Computed values

Compound & Space group & Theory & Remark & ΔE_mix vs. Fm-3m NaCl and Fm-3m CsCl [meV per atom] \\
\hline
ordered Cs0.5Na0.5Cl & P4/mmm, No. 123 & DFT (PBEsol) & doubtful: the cell and its end members may not have kept one structure & 153.3 \\